{"formula": "MgZnO2", "sg": "P3m1", "xc": "r2SCAN meta-GGA", "average QTAIM atomic volume of Mg [Å3]": 5.0, "average QTAIM atomic volume of Zn [Å3]": 10.6, "average QTAIM atomic volume of O [Å3]": 15.8}
{"formula": "Y6AuTe3Se2", "sg": "C2/m", "xc": "r2SCAN+rVV10", "average QTAIM atomic volume of Y [Å3]": 16.5, "average QTAIM atomic volume of Au [Å3]": 38.8, "average QTAIM atomic volume of Te [Å3]": 40.0, "average QTAIM atomic volume of Se [Å3]": 32.7}
{"formula": "Ca2FeAgN", "sg": "P4/mmm", "xc": "r2SCAN meta-GGA", "average QTAIM atomic volume of Ca [Å3]": 13.7, "average QTAIM atomic volume of Fe [Å3]": 18.9, "average QTAIM atomic volume of Ag [Å3]": 32.8, "average QTAIM atomic volume of N [Å3]": 14.9}
{"formula": "Pt3Bi2Sb", "sg": "Cmcm", "xc": "r2SCAN meta-GGA", "average QTAIM atomic volume of Pt [Å3]": 22.0, "average QTAIM atomic volume of Bi [Å3]": 23.5, "average QTAIM atomic volume of Sb [Å3]": 20.7}
{"formula": "Y4IrPd3", "sg": "Pmm2", "xc": "r2SCAN meta-GGA", "average QTAIM atomic volume of Y [Å3]": 15.8, "average QTAIM atomic volume of Pd [Å3]": 27.6, "average QTAIM atomic volume of Ir [Å3]": 30.1}
{"formula": "Sr4Zn3Si", "sg": "Pmm2", "xc": "r2SCAN meta-GGA", "average QTAIM atomic volume of Sr [Å3]": 24.0, "average QTAIM atomic volume of Zn [Å3]": 36.5, "average QTAIM atomic volume of Si [Å3]": 39.5}
{"formula": "Li2CrHf2S6", "sg": "C2/m", "xc": "r2SCAN meta-GGA", "average QTAIM atomic volume of Li [Å3]": 3.7, "average QTAIM atomic volume of Cr [Å3]": 11.1, "average QTAIM atomic volume of Hf [Å3]": 12.0, "average QTAIM atomic volume of S [Å3]": 28.0}
{"formula": "C8H2CdCl2O4", "sg": "P21/c", "xc": "r2SCAN+rVV10", "average QTAIM atomic volume of Cd [Å3]": 14.6, "average QTAIM atomic volume of H [Å3]": 5.1, "average QTAIM atomic volume of C [Å3]": 8.7, "average QTAIM atomic volume of O [Å3]": 14.2, "average QTAIM atomic volume of Cl [Å3]": 30.4}